Computed values

r²SCAN ΔSCF on r²SCAN+rVV10 geometries predicts that a surface W atom (bonded to 10 W, and to Cl of the adsorbate; level with the adsorbate-free surface's top heavy atom; one of 9 alike) beside reacted MoCl5 (split into Cl2Mo (on W) and 3 × Cl (on W)) on bare W(110) surface (surface coverage 0.88 nm⁻²) (remark: its lab check passed, but had no case like this; other products may be lower) has a W 4f7/2 BE (vs. EF, one-point calibration to experiment) of 31.17 eV, a W 4f7/2 chemical shift referenced to the substrate's own W 4f7/2 line of -0.22 eV, a W 4f7/2 initial-state shift vs. the substrate line of -0.02 eV and a W 4f7/2 final-state shift vs. the substrate line of -0.20 eV.